First-principles data

Crystal	Space group	Case	Method	Remark	Result	experiment
Ga4GeAs2Se	I-42m	-	HSE06	-	formation energy -0.41 eV atom⁻¹	-
Heusler TaRu$_2$Al	Fm$\bar{3}$m, no. 225	-	HSE06	-	formation energy -1.02 eV atom⁻¹	-
lithium magnesium indium oxide (LiMgInO$_3$)	Imm2, no. 44	-	DSH	-	calculated energy band gap 5.38 eV	-
MgGaAlSeSTe2	P1	+0.5% biaxial strain in the (010) plane	r2SCAN+D4	-	average ε$_∞$ 6.010; n$_∞$ (orientational average) 2.451	-
MgCdZn2S4	I-42m	-	PET-OMAD-S+D3(BJ) (machine-learned potential)	-	G$_H$ 22.71 GPa; VRH Young's modulus 61.56 GPa; single-crystal elastic constant C11 86.47 GPa; single-crystal elastic constant C12 61.90 GPa; single-crystal elastic constant C13 62.11 GPa; single-crystal elastic constant C33 93.80 GPa	-
barium lanthanum tantalum oxide (Ba$_2$LaTaO$_6$)	R$\bar{3}$, no. 148	-1% biaxial strain in the (0001) plane	r2SCAN+D3(BJ)-ATM	-	strain energy per atom 2.292 meV per atom; mean in-plane stress (negative in compression) -2.264 GPa	-
MnAu$_2$ intermetallic	Immm, no. 71	-	r2SCAN	-	formation energy -0.31 eV atom⁻¹	-
vanadium hafnium sulfide (VHfS$_4$)	P$\bar{6}$m2, no. 187	-	r2SCAN+D3(BJ)	-	net magnetic moment μ 0.17 μB per atom	-
Ge₄SSeTe₂	R3m	at a pressure of 4.5 GPa	PET-MAD-S 1.6 (machine-learned potential)	without LO-TO splitting	top zone-centre optical mode 244 cm⁻¹	-
Na2GeBr3Cl	Amm2	-	LDA	-	B$_0$ 22 GPa	-
6H-zinc sulphide	-	-	SCAN+rVV10	-	calculated E$_g$^dir 2.733 eV	band gap 3.84 eV (6H)
GeInSbSe	P3m1, no. 156	on the lattice of GeGaSbSe	HSE06+D3(BJ)	-	calculated E$_g$^dir 0.664 eV	-
Rb$_4$SeTe	R$\bar{3}$m, no. 166	-1.2% biaxial strain in the (11-20) plane	r2SCAN	-	static ε$_r$ 5.7	-
Ga2SbAs	R3m	2 + 2 superlattice	PBEsol	-	κ$_l$,avg (300 K) 16.74 W/m·K; κ$_L$ perpendicular to c at 300 K 18.26 W/m·K; lattice thermal conductivity κ$_L$ along c at 300 K 13.70 W/m·K; isotopically pure lattice thermal conductivity κ$_{pure}$ at 300 K, averaged over x, y and z 17.04 W/m·K	-
B2 AlRu	Pm$\bar{3}$m, no. 221	-	PBEsol	-	B$_0$ 220 GPa	bulk modulus 208 GPa
indium titanium oxide (In$_2$Ti$_2$O$_7$)	C2/m, no. 12	-2% biaxial strain in the (001) plane	PBEsol	-	atomic volume 13.4 A^3/atom	-
NbIrTiAl intermetallic	F$\bar{4}$3m, no. 216	on the lattice of NbIrCuAl	HSE06	without LO-TO splitting	top zone-centre optical mode 354 cm⁻¹	-
ScZrNi$_4$Al$_2$ intermetallic	P$\bar{6}$m2, no. 187	-	PET-OMat-S (machine-learned potential)	-	G$_H$ 56.65 GPa; VRH Young's modulus 148.7 GPa; single-crystal elastic constant C11 220.1 GPa; single-crystal elastic constant C12 103.4 GPa; single-crystal elastic constant C13 85.73 GPa; single-crystal elastic constant C33 203.9 GPa	-
strontium silver gold germanide (SrAgAuGe$_2$)	I$\bar{4}$m2, no. 119	-	PET-OMat-S (machine-learned potential)	-	G$_H$ 27.05 GPa; VRH Young's modulus 70.81 GPa; single-crystal elastic constant C11 104.2 GPa; single-crystal elastic constant C12 23.51 GPa; single-crystal elastic constant C13 51.58 GPa; single-crystal elastic constant C33 99.27 GPa	-
tungsten titanium vanadium carbide (W$_3$TiV$_2$C$_6$)	P3m1, no. 156	-	PET-OMAD-S (machine-learned potential)	-	G$_H$ 146.7 GPa; VRH Young's modulus 380.5 GPa; single-crystal elastic constant C11 501.2 GPa; single-crystal elastic constant C12 188.3 GPa; single-crystal elastic constant C13 242.7 GPa; single-crystal elastic constant C33 458.0 GPa	-
Ag$_5$Sn intermetallic	C2, no. 5	-3% biaxial strain in the (100) plane	LDA	doubtful	strain energy per atom 15.25 meV per atom	-
Ba$_2$BO$_3$Br	P$\bar{3}$m1, no. 164	-	r2SCAN	-	directionally averaged hole effective mass (harmonic mean) 1.760 m0	-
nickel indium nitride (Ni$_6$In$_2$N)	Fm$\bar{3}$m, no. 225	-	LDA	-	N(E) within ~0.2 eV of E$_F$ 0.620 states/eV per atom	-
gallium aluminum phosphide (GaAl$_2$P$_3$)	Imm2, no. 44	+2% uniaxial strain along [100], other dimensions held	B3LYP	-	calculated energy band gap 2.84 eV	-